First-principles data

| compound | symmetry | case | experiment | theory | computed E_gap [eV] |
|---|---|---|---|---|---|
| KNa2YBr6 | R3 | - | - | HSEsol | 5.6 |
| Ti2Nb2C3 | C2/m | - | - | HSE | 0.0 |
| KLuO₂ | P6₃/mmc | (112̄0) facet, 6.7 Å thick | - | HISS+SOC | 3.7 |
| Ba₄Si₂SeS₇ | P1 | - | - | GGA-PBEsol | 2.7 |
| NbN | Pm-3m | - | NbN (phase not stated): band gap 0 eV (a metal, no gap) | HSE | 0.0 |
| TaO | Pm-3m | (110) surface, 6.9 Å film | - | HSE | 0.0 |
| BaNbRhAs₂ | I4̄m2 | - | - | HSE | 0.0 |
| La2IrPd | P4/mmm | - | - | HSE | 0.0 |
| CaMgAu₂ | - | (101̄0) slab, approximately 9 Å thick, indexed in the ordered unit cell, with Pd on the outermost Au sites | - | HSE | 0.0 |
| AgCuAl | P2₁/m | (010) facet, 8.8 Å thick | - | vdW-DF-C09 | 0.0 |
| HfPd₂Sn | - | (110) slab, ~9 Å thick, outermost Hf replaced by Zr | - | HSEsol | 0.0 |
| Ag₃Cu₇ | P4/mmm | (110) facet, 8.0 Å thick | - | HSE12s | 0.0 |
| Ti₃Co₂Cu | - | (110) slab, ~8 Å thick, outermost Co replaced by Ir | - | r²SCAN | 0.0 |
| Y₂ZrP₃ | I4/mmm | (100) facet, 7.7 Å thick | - | GGA-PBEsol | 0.0 |
| NbV₂Mo | P4/mmm | - | - | HSE | 0.0 |
| Zr₂PtSi₂Ge | - | (100) slab, approximately 8 Å thick, indexed in the ordered unit cell, with Ta on the outermost Ge sites | - | HSE | 0.0 |